Simulation summary

compound	symmetry	case	theory	result
triclinic C4H16B5NO11	P1, #1	+1.5% biaxial strain in the (001) plane, other dimensions held	HSE12	calculated smallest direct gap 7.705 eV
RbKZnSe	F-43m	-	SevenNet-0 (machine-learned potential)	formation energy -0.53 eV/atom